GaNiF6 (#148), (10-10) surface plane, slab thickness = 4.2 Å
functional: r2SCAN
average distance from each atom to its closest neighbor: 1.801 Å
distance between the top and bottom atomic planes of the slab: 4.941 Å
minimum atomic pair distance r_min: 1.721 Å

Ni2Y3Si2 (#71), (100) surface plane, slab thickness = 4.0 Å
functional: r2SCAN
average distance from each atom to its closest neighbor: 2.493 Å
distance between the top and bottom atomic planes of the slab: 2.200 Å
minimum atomic pair distance r_min: 2.208 Å